Computed values

N2H4 on H-terminated Si0.5Ge0.5(100)-(2×1), with one H per dimer atom, coverage 0.82 per nm², intact; HSE06-D3//r2SCAN+rVV10 (remark: not checked against measurements; one random arrangement of the alloy); adsorption energy, defined as E(adsorbate/surface) − E(surface) − E(free adsorbate): -0.34 eV